Compound	Symmetry	Functional	Average volume per atom [Å³/atom]
V₂RhPd₈	C2/m	r2SCAN	14.6
YbBiBr₆	R3	r²SCAN+rVV10	33.8